Computed values

According to rev-vdW-DF2, TiI adsorbed on Al-terminated γ-TiAl(110) precovered with 17.5 Al per nm² (1.37 nm² cell) has a shortest bond from adsorbate Ti to surface Al of 2.69 Å and a Ti-I bond length within the adsorbate of 2.58 Å.